Computed values

Compound  Symmetry  System  Functional  Remark  Result
Hg3Be3SeTe5  P3m1  +2% uniaxial strain along [0001]  DFT (PBEsol)  -  energy relative to the unstrained cell 3.154 meV/atom; uniaxial stress, positive in tension 1.878 GPa
Ga2Pt4CdMg  Cmmm  -  r²SCAN+rVV10  -  density of states within about 0.2 eV of the Fermi level 0.230 states/eV per atom
AuZn2Sn  P4/mmm  -  DFT (LDA)  -  lowest optical phonon at the zone centre (negative if imaginary) 16.06 cm⁻¹
Ni5V  Cmmm  -1.5% uniaxial strain along [001]  DFT (r2SCAN)  -  density of states within about 0.2 eV of the Fermi level 1.057 states/eV per atom; energy relative to the unstrained cell 1.230 meV/atom; uniaxial stress, positive in tension -2.472 GPa
C6H10S2  P21/c  -  r²SCAN+D3(BJ)  doubtful  mean electron effective mass 0.83 m_e
ZnCu2Ag2  R-3m  -  PET-OMat-S (machine-learned potential)  -  bulk modulus 105 GPa
Cu2Co2MoZr3  P4mm  -  DFT (PBEsol)  -  theoretical band gap 0.00 eV
TlCdCrF6  P312  -  DFT (PBEsol)  -  hole mass (harmonic mean over directions) 3.979 m_e; largest spin moment on one atom 2.800 μB; magnetocrystalline anisotropy (positive for an easy axis) 0.005 meV/atom; magnetocrystalline anisotropy per volume (positive for an easy axis) 0.044 MJ/m³; orbital moment of the most magnetic element -0.040 μB